Within hybrid DFT (HSE06), a regular C-C bond near the interface of SiO2 on the polar faces of 4H-SiC (model 4) (1.1 Å into the 4H-SiC from interface 1, the Si face, (0001), of 4H-SiC against SiO2, total charge 0, reaction: C-C + HCl → C-Cl + H-C) (remark: one path at one site in one model; more than one step, with one saddle converged; not checked against measurements) is found to have a forward barrier height of 4.37 eV and an Ea,rev of 0.14 eV. Within DFT (r2SCAN), a •Si≡O_3 centre near the Si(001)/SiO2 interface (model 4) (3.3 Å into the amorphous SiO2 from interface 1, total charge 0, reaction: Si• + H2 → Si-H + H) (remark: one path at one site in one model; the same calculation in HSE06 missed its lab check) is found to have a forward barrier height of 0.51 eV. Within RPBE, a Si dangling bond (backed by three Si, a centre of the Pb family) near the interface of SiO2 on Si0.75Ge0.25(110) with the in-plane lattice parameter of the Si0.75Ge0.25 fixed to that of Si (0.7 Å into the Si0.75Ge0.25 from interface 2, total charge 0, reaction: Si• + H2 → Si-H + H) (remark: one path at one site in one model; the released atom ends up bonded, not free; the same calculation in HSE06 missed its lab check) is found to have a forward barrier height of 0.90 eV, an Ea,rev of 0.64 eV and an energy difference between final and initial states, E_f − Ei of 0.26 eV.